{"formula": "Hf2S3Se", "sg": "P21/m", "case": "sheet, 1 layer", "xc": "LDA", "computed E_gap [eV]": 0.79}